Calculated properties

Q: What does PBE give for a neutral vacant Sn site in SnSiO$_{4}$ [P$\bar{4}$2$_{1}$m] (vs. pure elements, 24 atoms/cell)?
A: The defect formation energy is 9.4 eV.

Task: estimate the PBEsol result for neutral antisite Sb on the Ga sublattice (site 2 of 3) in GaAlSb$_{2}$ [P3m1] (vs. pure elements, 36 atoms/cell).
Answer: defect formation energy 1.5 eV

Task: estimate the PBE result for a neutral Mg vacancy in MgCdZnO3 [P-3m1] (48-atom cell, from the pure elements).
Answer: defect formation energy 7.4 eV

Q: What does PET-OMat-S (machine-learned potential) give for a neutral vacant Ti site in HfTiBN [R3m] (vs. pure elements, 28 atoms/cell)?
A: The defect formation energy is 4.4 eV.

Task: estimate the PBEsol result for a neutral vacant Ga site in hexagonal GaN (36-atom host supercell, N-rich regime) (remark: doubtful: it includes the strain energy of another functional's geometry).
Answer: defect formation energy 6.2 eV

Task: estimate the PET-OMat-S (machine-learned potential) result for a neutral Al-on-Sc antisite in Sc2AlN3 [Immm] (30-atom cell, from the pure elements).
Answer: defect formation energy 1.7 eV

Q: What does PET-OMat-S+D3(BJ) (machine-learned potential) give for a neutral vacant S site (site 1 of 4) in WMo$_{3}$S$_{8}$ [Pmm2] (vs. pure elements, 24 atoms/cell)?
A: The defect formation energy is 3.5 eV.

Q: What does PBE+D3(BJ) give for a neutral S vacancy (site 2 of 3) in TaMo3S6Te2 [P-6m2] (36-atom cell, from the pure elements)?
A: The defect formation energy is 3.3 eV.

Q: What does PBE give for a neutral vacant Se site in AgSe [F$\bar{4}$3m] (32-atom host supercell, Se-rich regime)?
A: The defect formation energy is 0.0 eV.

Task: estimate the PET-OMat-S (machine-learned potential) result for a neutral vacant Pt site (next to 4 La, 4 Pd and 4 Pt) in La$_{2}$Pt$_{3}$Pd$_{3}$ [P$\bar{4}$m2] (vs. pure elements, 32 atoms/cell).
Answer: defect formation energy 1.0 eV

Q: What does MACE-MPA-0 (machine-learned potential) give for a neutral vacant Hf site in C49 HfSi$_{2}$ (30-atom host supercell, Hf-rich regime)?
A: The defect formation energy is 3.7 eV.

Q: What does MACE-MPA-0 (machine-learned potential) give for neutral antisite Bi on the Sc sublattice in a sheet of ScGeBiTe$_{4}$ (vs. pure elements, 28 atoms/cell)?
A: The defect formation energy is 2.4 eV.